Computed values

crystal  symmetry  case  method  remark  result  expt.
TaGa2Al  -  thin (100)-oriented layer, about 11 Å thick ({110} on the underlying tetragonal axes), with In for the outermost Al  HISS  -  computed band gap 0.00 eV  -
CaIrNiP2  No. 119  -  DFT (r2SCAN)  -  density of states within about 0.2 eV of the Fermi energy 0.589 states/eV per atom  -
VO2  No. 63  -  TPSS  doubtful: it includes the strain energy of another functional's geometry  E_form -2.30 eV per atom  V2O4 (P21/c): formation enthalpy -344 kcal/mol, or -2.49 eV/atom (298 K)
VInO3  No. 161  -  DFT (r2SCAN)  -  magnetization M 0.40 μ_B/atom  -
Si2CGe  No. 42  (110) surface plane, 9.7 Å film  TASK  -  computed minimum direct band gap 0.695 eV  -
Ta2Re3W2  Cm  -  HISS+SOC  -  density of states within about 0.4 eV of the Fermi energy 0.376 states/eV per atom  -
TaNb2WC4  No. 160  -  PET-OMat-S (machine-learned potential)  -  E_form -0.36 eV per atom  -
MgZn2Al2  No. 139  (100) surface plane, 5.8 Å film  DFT (PBEsol)  -  surface energy 1.12 J/m^2  -
Ca2NCl  No. 194  (11-20) surface plane, 5.4 Å film  hybrid DFT (HSE06)  -  ionization potential 3.46 eV  -
CaPd2Ga3  No. 191  substitutional Al impurity at the Ga site, 1 in 18  PET-OMAD-S (machine-learned potential)  -  energy of substitution -0.16 eV  -
Ta3NbP4  No. 25  neutral vacancy on the P sublattice (site 3 of 4), 32-atom cell, from the pure elements  DFT (PBEsol)  -  ΔEf 4.58 eV  -
Ti8Ir2Ga  No. 12  (110) surface plane, 12.3 Å film  hybrid DFT (HSE06)  doubtful: it includes the strain energy of another functional's geometry  surface energy 2.14 J/m^2  -
YZrCo2  No. 123  (110) surface plane, 4.5 Å film  HSE12s  -  magnetization M 0.38 μ_B/atom  -
Cu6InGa  No. 187  substitutional Pd impurity at the Cu site (site 1 of 2), 1 in 36  DFT (r2SCAN)  -  lattice constant a 5.334 angstrom; lattice constant c 4.252 angstrom; average distance from the dopant site to its 12 nearest neighbors 2.677 angstrom; relative variation of the volume per atom 0.629 %  -
Z-phase NbCrN  -  substitutional B impurity at the N site, 1 in 8  vdW-DF3-opt1  -  density of states within about 0.4 eV of the Fermi energy 0.415 states/eV per atom  -
Cs2PtF4Cl2  No. 139  (100) surface plane, 13.9 Å film  DFT (r2SCAN)  -  ionization potential 7.04 eV  -
BaMgAg2In  No. 119  -  DFT (PBEsol)  -  mean atomic volume 25.6 Å^3/atom  -
HfTiAsP  No. 186  neutral vacancy on the Ti sublattice, 32-atom cell, from the pure elements  DFT (PBEsol)  -  ΔEf 3.48 eV  -
Zr3Mn3Ge2Si  P-62m  (10-10) surface, 5.7 Å film  hybrid DFT (HSE06)  doubtful  work function Φ 3.46 eV  -
La4SeS3O4  No. 8  -  DFT (r2SCAN)  doubtful: it includes the strain energy of another functional's geometry  E_form -2.92 eV per atom  -
CsLi2YBr6  P1  Zn substituting for Li (site 2 of 2), 1 in 6  DFT (LDA)  doubtful: it includes the strain energy of another functional's geometry  energy of substitution 3.81 eV  -
BaAu2InBi  No. 119  (100) surface plane, 7.0 Å film  HISS+SOC  -  density of states within about 0.2 eV of the Fermi energy 0.450 states/eV per atom  -
α-UO3  P-3m1  P substituting for O (2-fold site), 1 in 27  LDA+U+SOC  -  total magnetization of the cell 1.009 μB; highest spin moment of any atom 0.277 μB; max. abs. orbital moment on a single atom 0.064 μB  -
Nb3TeCl7  No. 164  two-dimensional (2D) nanosheet, 1 layer  HISS  -  computed band gap 2.08 eV  -
BaSr3Pd  No. 221  substitutional Rb impurity at the Ba site, 1 in 8  hybrid DFT (HSE06)  -  density of states within about 0.4 eV of the Fermi energy 0.728 states/eV per atom  -
PtSe2  -  Cl substituting for Se in a sheet, 12.5% Cl  DFT (PBEsol)  -  work function Φ 4.68 eV  -
La8Sb2Te4SeS  No. 12  -  DFT (PBEsol)  -  bulk modulus K 64 GPa  -
Zr2V3Ir  P63/mmc  neutral V-on-Ir antisite, 36-atom cell, from the pure elements  vdW-DF-cx  doubtful: it includes the strain energy of another functional's geometry  ΔEf 2.48 eV  -
HfIr5Al4  No. 123  (110) surface plane, 6.3 Å film  DFT (PBEsol)  -  surface energy 2.44 J/m^2  -
Mg2SiTe4  No. 121  substitutional Bi impurity at the Si site, 1 in 8  hybrid DFT (HSE06)  -  computed widest gap in the density of states around EF 1.302 eV; computed energy gap between occupied and unoccupied states 0.610 eV; total magnetization of the cell 1 μB; highest spin moment of any atom 0.159 μB  -
Sr2Ag4ZnAl3  P-4m2  -  hybrid DFT (HSE06)  -  density of states within about 0.4 eV of the Fermi energy 0.468 states/eV per atom  -
LuNiAl2  Cmcm  -  MACE-MPA-0 (machine-learned potential)  -  mean atomic volume 16.9 Å^3/atom  -